First-principles data

Q: What does transition-state theory with Eckart tunneling on r²SCAN-D4//ωB97X-D3(BJ) give for the gas-phase addition Ta((CH3)3CN)(N(CH3)2)3 + BH3 → TaH(BH2NC(CH3)3)(N(CH3)2)3 (remark: not checked against measurements; in ωB97M-V at 300 °C it's limited by collisions, so only an upper bound; part of the path wasn't followed, so the barrier may be higher; overstated, as the saddle lies below the reactants; may be far slower at low pressure; the pair may be trapped as a complex)?
A: The log10(k$_∞$/cm³ molecule⁻¹ s⁻¹) at 100 °C is -9.2, the log10(k$_∞$/cm³ molecule⁻¹ s⁻¹) at 200 °C is -9.2, the log10(k$_∞$/cm³ molecule⁻¹ s⁻¹) at 300 °C is -9.1 and the log10(k$_∞$/cm³ molecule⁻¹ s⁻¹) at 400 °C is -9.1.

Q: What does transition-state theory with Eckart tunneling on PBE0-D3(BJ)//ωB97X-D3(BJ) give for the silyl-transfer reaction HfCl$_4$ + SiH$_2$Cl$_2$ → Hf(SiHCl$_2$)Cl$_3$ + HCl in the gas phase (remark: not checked against measurements)?
A: The log10(k$_∞$/cm³ molecule⁻¹ s⁻¹) at 100 °C is -39.2, the log10(k$_∞$/cm³ molecule⁻¹ s⁻¹) at 200 °C is -33.9, the log10(k$_∞$/cm³ molecule⁻¹ s⁻¹) at 300 °C is -30.4 and the log10(k$_∞$/cm³ molecule⁻¹ s⁻¹) at 400 °C is -28.0.

Q: What does transition-state theory with Eckart tunneling on r²SCAN-D4//ωB97X-D3(BJ) give for the gas-phase silylation Rh(hfac)(CO)2 + Si2H6 → Rh(SiH3)(CO)2 + SiH3OC(CF3)(CHC(CF3)(O)) (hfac: hexafluoroacetylacetonate) (remark: not checked against measurements)?
A: The log10(k$_∞$/cm³ molecule⁻¹ s⁻¹) at 100 °C is -28.4, the log10(k$_∞$/cm³ molecule⁻¹ s⁻¹) at 200 °C is -25.5, the log10(k$_∞$/cm³ molecule⁻¹ s⁻¹) at 300 °C is -23.6 and the log10(k$_∞$/cm³ molecule⁻¹ s⁻¹) at 400 °C is -22.3.

Task: estimate the transition-state theory with Eckart tunneling on CCSD(T)//ωB97X-D3(BJ) result for the gas-phase insertion SiH3CH3 + SiH2 → CH3SiH2SiH3 (remark: the same calculation in ωB97M-V missed its lab check on rates; in ωB97M-V at 300 °C it's limited by collisions, so only an upper bound; overstated, as the saddle lies below the reactants; may be far slower at low pressure).
Answer: log10(k$_∞$/cm³ molecule⁻¹ s⁻¹) at 100 °C -9.3, log10(k$_∞$/cm³ molecule⁻¹ s⁻¹) at 200 °C -9.3, log10(k$_∞$/cm³ molecule⁻¹ s⁻¹) at 300 °C -9.4 and log10(k$_∞$/cm³ molecule⁻¹ s⁻¹) at 400 °C -9.6